Calculated properties

1. SiCl4 adsorbed on GaN(0001), with three F for every four top Ga atoms, coverage 0.95 per nm², intact: r2SCAN+rVV10 (remark: partly dissociated, with a bond stretched by over 18%; the slab has an unscreened polarization field; at best metastable, as a reacted form is lower in r2SCAN+rVV10; a bond of the surface opens) d_min(Cl_ads-Ga_surf) 2.33 Å, d_min(Si_ads-F_surf) 1.64 Å, largest change in Si-Cl bond length on adsorption 0.381 Å
2. trimethylchlorosilane adsorbed on clean GaAs(110), molecular adsorbate, areal density 0.74 nm⁻²: r2SCAN+rVV10 d_min(Cl_ads-Ga_surf) 2.66 Å, largest change in Si-Cl bond length on adsorption 0.053 Å